First-principles data

Crystal; Symmetry; Method; Result
K-Au-In compound KAu3In4; P4/mmm, No. 123; r2SCAN meta-GGA; "electrons per atom (filled shells, K 3p) 6.0; band centre from the Fermi level (filled shells, K 3p) -14.47 eV; electrons per atom (filled shells, Au 5d) 9.6; band centre from the Fermi level (filled shells, Au 5d) -4.77 eV; electrons per atom (filled shells, In 5s) 1.3; band centre from the Fermi level (filled shells, In 5s) -5.25 eV"
Ca-Cu-Ga-Al compound CaCu2GaAl; P4/nmm, No. 129; r2SCAN meta-GGA; "mean Bader charge (Ca) 1.40 e; mean Bader charge (Cu) -1.17 e; mean Bader charge (Ga) -0.12 e; mean Bader charge (Al) 1.07 e"
Rh-Pd-Cu compound RhPd2Cu; R3m, No. 160; r2SCAN meta-GGA; states at the Fermi level 1.04 per eV per atom
ZrPtGe; Pnma; r2SCAN meta-GGA; "sunlight absorbed by an opaque piece 47 %; daylight through a 10 nm film 22 %; width of hyperbolic range 0.00 eV; mean interband ε2 from 800 to 2500 nm 27"